Computed values

crystal	symmetry	system	functional	result
monoclinic Ag₂Au₂Zn	C2/c, no. 15	-	r2SCAN meta-GGA	shear modulus 20 GPa; Young's modulus 57 GPa
orthorhombic B₃FeMo₃	Cmcm, no. 63	(130) surface	RPBE	adsorption energy of N by RPBE -1.45 eV
monoclinic MnVOF₅·4H₂O	P2₁, no. 4	-	r2SCAN+U+rVV10	volume 9.1 Å³/atom
monoclinic BGa₇N₈	Cm, no. 8	-	r2SCAN+rVV10	density 6.02 g/cm³; energy above competing phases 130 meV/atom; cohesive energy 4.79 eV/atom